non-crystalline Ga-Zn oxide of metal composition Ga:Zn = 1:5, Zn atom (neighbours O at 1.80, 1.84 and 2.06 Å; nearest metal Ga at 2.75 Å; 2.06 Å from the defect) at an O vacancy (charge +2; the missing O was bonded to 1 Ga and 3 Zn; nearest metals Ga at 2.0 Å, Zn at 2.1 Å, Zn at 2.6 Å, Zn at 2.7 Å and Ga at 3.2 Å)
functional: DFT (r2SCAN)
remark: not checked against measurements; a learned potential made the glass; without the cell's charged background, about 0.2 eV higher per unit of positive charge; with the core hole its sign may differ
initial-state zinc 1s core-electron binding energy minus its mean value in the film without defects: 1.68 eV
Zn 1s binding energy shift in the initial-state approximation, relative to the same atom without the defect: 1.28 eV

non-crystalline In-Zn oxide of metal composition In:Zn = 1:5, Zn atom (bonded to 4 O; 3.66 Å from the defect) at an O vacancy holding two H (charge 0; as two H on metals; the missing O was bonded to 4 Zn; nearest metals Zn at 1.9 Å, Zn at 1.9 Å, Zn at 2.3 Å, Zn at 2.4 Å and Zn at 3.1 Å)
functional: DFT (r2SCAN)
remark: not checked against measurements; a learned potential made the glass; with the core hole its sign may differ
initial-state zinc 1s core-electron binding energy minus its mean value in the film without defects: 0.12 eV
Zn 1s binding energy shift in the initial-state approximation, relative to the same atom without the defect: 0.17 eV

non-crystalline In–Ga–Zn oxide with [In]:[Ga]:[Zn] = 5:1:6, Zn atom (bonded to 5 O; 3.90 Å from the defect) at an O vacancy (charge 0; the missing O was bonded to 2 In and 2 Zn; nearest metals In at 1.6 Å, In at 1.9 Å, Zn at 2.3 Å, Zn at 2.7 Å and Zn at 2.9 Å)
functional: DFT (r2SCAN)
remark: not checked against measurements; a learned potential made the glass; with the core hole its sign may differ
initial-state zinc 1s core-electron binding energy minus its mean value in the film without defects: -0.60 eV
Zn 1s binding energy shift in the initial-state approximation, relative to the same atom without the defect: 0.09 eV

non-crystalline In–Ga–Zn oxide with [In]:[Ga]:[Zn] = 1:3:6, Zn atom (bonded to 5 O; 3.68 Å from the defect) at an O vacancy holding one H (charge +1; as H on metal; the missing O was bonded to 1 Ga and 2 Zn; nearest metals Zn at 1.8 Å, Ga at 1.8 Å, Ga at 2.8 Å, Zn at 2.9 Å and Zn at 3.4 Å)
functional: DFT (r2SCAN)
remark: not checked against measurements; a learned potential made the glass; without the cell's charged background, about 0.2 eV higher per unit of positive charge; with the core hole its sign may differ
initial-state zinc 1s core-electron binding energy minus its mean value in the film without defects: 0.32 eV
Zn 1s binding energy shift in the initial-state approximation, relative to the same atom without the defect: 0.05 eV

amorphous InGaZnO4 of low density (5.24 g/cm³), Zn atom (bonded to 4 O; 2.77 Å from the defect) at an O vacancy (charge +2; the missing O was bonded to 1 In and 2 Ga; nearest metals Ga at 2.0 Å, In at 2.6 Å, Zn at 2.8 Å, Ga at 2.8 Å and Ga at 3.2 Å)
functional: DFT (r2SCAN)
remark: not checked against measurements; a learned potential made the glass; includes a lasting rearrangement of the glass; without the cell's charged background, about 0.2 eV higher per unit of positive charge; with the core hole its sign may differ
initial-state zinc 1s core-electron binding energy minus its mean value in the film without defects: 0.16 eV
Zn 1s binding energy shift in the initial-state approximation, relative to the same atom without the defect: 0.24 eV

non-crystalline Ga-Zn oxide of metal composition Ga:Zn = 1:2, Zn atom (bonded to 4 O; 2.90 Å from the defect) at interstitial H (charge -1; as a hydroxyl; nearest metals Zn at 2.4 Å, Zn at 2.4 Å, Ga at 2.5 Å, Zn at 2.9 Å and Zn at 3.1 Å)
functional: DFT (r2SCAN)
remark: not checked against measurements; a learned potential made the glass; metals trap two of the electrons, and in HSE06 such forms are almost never as stable as charge +1; includes a lasting rearrangement of the glass; without the cell's charged background, about 0.2 eV higher per unit of positive charge; with the core hole its sign may differ
initial-state zinc 1s core-electron binding energy minus its mean value in the film without defects: -0.10 eV
Zn 1s binding energy shift in the initial-state approximation, relative to the same atom without the defect: 0.32 eV